orthorhombic I7Ta3 [Cmce, orthorhombic] | r2SCAN+rVV10 | hole density of states mass 2.9 m_e | effective density of valence states at 300 K 1.2e+20 per cm³ | distance to the next valence band 0.00 eV
monoclinic Br6CdMn2 [C2/m, monoclinic] | r2SCAN+U+rVV10 | hole density of states mass 5.2 m_e | effective density of valence states at 300 K 3e+20 per cm³ | distance to the next valence band of its spin 0.01 eV
monoclinic C8H6CaO5 [P2_1/c, monoclinic] | r2SCAN+rVV10 | hole density of states mass 12 m_e | effective density of valence states at 300 K 1.1e+21 per cm³ | distance to the next valence band 0.00 eV
monoclinic C6H4CdN4S2 [P2_1/m, monoclinic] | r2SCAN+rVV10 | hole density of states mass 3.5 m_e | effective density of valence states at 300 K 1.7e+20 per cm³ | distance to the next valence band 0.00 eV
AcI2Br [Cmcm] | r2SCAN+rVV10 | hole density of states mass 1.4 m_e | effective density of valence states at 300 K 4.3e+19 per cm³ | distance to the next valence band 0.09 eV
gamma-AlHO2 [Cmc2_1, orthorhombic] | r2SCAN+rVV10 | hole density of states mass 3.2 m_e | effective density of valence states at 300 K 1.5e+20 per cm³ | distance to the next valence band 0.62 eV
triclinic BrKS6 [P-1, triclinic] | r2SCAN+rVV10 | hole density of states mass 3.2 m_e | effective density of valence states at 300 K 1.5e+20 per cm³ | distance to the next valence band 0.05 eV
InSiSe3 [C2/m] | r2SCAN+rVV10 | hole density of states mass 1.6 m_e | effective density of valence states at 300 K 5.3e+19 per cm³ | distance to the next valence band 0.51 eV
monoclinic AsO2Tl [Cc, monoclinic] | r2SCAN+rVV10 | hole density of states mass 5.6 m_e | effective density of valence states at 300 K 3.3e+20 per cm³ | distance to the next valence band 0.32 eV
triclinic InSe3 [P1, triclinic] | r2SCAN+rVV10 | hole density of states mass 3.3 m_e | effective density of valence states at 300 K 1.5e+20 per cm³ | distance to the next valence band 0.65 eV
monoclinic AtAu [C2/m, monoclinic] | r2SCAN+rVV10 | hole density of states mass 0.79 m_e | effective density of valence states at 300 K 1.8e+19 per cm³ | distance to the next valence band 1.16 eV
monoclinic Br2CaN2 [C2/m, monoclinic] | r2SCAN+rVV10 | hole density of states mass 13 m_e | effective density of valence states at 300 K 1.2e+21 per cm³ | distance to the next valence band 0.00 eV